| Compound | Symmetry | Case | Functional | Thermal expansion anisotropy (α_max − α_min along the cell axes) from 300 K to 1600 K in MD with a DFT-corrected potential [ppm/°C] |
|---|---|---|---|---|
| cubic perovskite SrNbO3 | Pm-3m | temperature: 1600 | PET-MAD corrected by r2SCAN | 0.0 |